Computed values

We ran N12 on Ni2AuPtSi2 [P3m1, trigonal] and found that its volume is 14 Å³ per atom.
We ran DFT (r2SCAN) on Al2GaYN4 [Pmm2, orthorhombic] (+1.2% uniaxial strain along [010]) and found that its volume is 12 Å³ per atom.